Calculated properties

When a Ga atom (bonded to 4 O; 3.51 Å from the defect) at an O vacancy (charge 0; the missing O was bonded to 3 Ga; nearest metals Ga at 1.4 Å, Ga at 1.6 Å, Ga at 2.0 Å, Ga at 2.8 Å and Zn at 3.1 Å) in amorphous Ga-Zn oxide (Ga:Zn = 5:1) is calculated with HSE06 on r²SCAN geometries (remark: such values missed their lab check; a learned potential made the glass), the C_Q (e²qQ/h) of ⁷¹Ga is 18.1 MHz.
We ran r²SCAN on a Ga atom (neighbours O at 1.83, 1.84 and 1.94 Å; H at 1.54 Å; nearest metal Ga at 2.91 Å; 1.54 Å from the defect) at interstitial H (charge -1; as H on metal; nearest metals Ga at 1.5 Å, Ga at 2.6 Å, Ga at 3.4 Å, Ga at 3.4 Å and Ga at 3.5 Å) in Ga2O3 (amorphous) (remark: such values missed their lab check; a learned potential made the glass; usually not the lowest form at this charge) and found that its C_Q (e²qQ/h) of ⁷¹Ga is -25.3 MHz and its electric field gradient asymmetry parameter is 0.76.